Simulation summary

formula & symmetry & system & theory & remark & spin population summed over all Hf atoms [electrons] & spin population summed over all O atoms [electrons] & spin population summed over all Sc atoms [electrons] & spin population summed over all Ta atoms [electrons] \\
\hline
Hf1 O2 & Pca2$_1$ & (Ta$_\text{Hf}$ + Sc$_\text{Hf}$) complex, charge state -1, total spin 1/2, approximate point group C1 & r²SCAN on HSE06 geometries & the electron may be partly the host's own & 0.08 & 0.23 & 0.00 & 0.68 \\